| Compound | Symmetry | Case | Theory | Result |
|---|---|---|---|---|
| In2TeS | Ama2 | at 4 GPa | LDA | longest In bond length in the first coordination shell 4.042 Å; relative volume variation -10.05 % |
| In3Ag3Li2 | Cm | -1.5% biaxial strain in the (001) plane | PBE | longest In bond length in the first coordination shell 3.259 Å; ε_zz (z normal to the (001) plane) 1.108 % |
| In2AuSb2 | P-1 | +0.75% biaxial strain in the (001) plane | PBEsol | longest In bond length in the first coordination shell 3.693 Å; ε_zz (z normal to the (001) plane) -0.588 % |
| thortveitite-type In2Ge2O7 | C2/m | +1% uniaxial strain along [010] | PBEsol | longest In bond length in the first coordination shell 2.211 Å; mean lateral strain ε_lat -0.344 % |
| In5AlP6 | Pm | +2% biaxial strain in the (001) plane | PBE | longest In bond length in the first coordination shell 2.658 Å; ε_zz (z normal to the (001) plane) -1.050 % |
| InSc7N8 | C2/m | -1% biaxial strain in the (010) plane | PBE | longest In bond length in the first coordination shell 2.322 Å; ε_zz (z normal to the (010) plane) 0.506 % |
| LiInO | C2/m | at 8 GPa | r²SCAN | longest In bond length in the first coordination shell 2.732 Å; relative volume variation -10.85 % |
| Sn3In5Cu3Sb | Amm2 | -0.8% uniaxial strain along [010] | PBEsol | longest In bond length in the first coordination shell 3.589 Å; mean lateral strain ε_lat 0.362 % |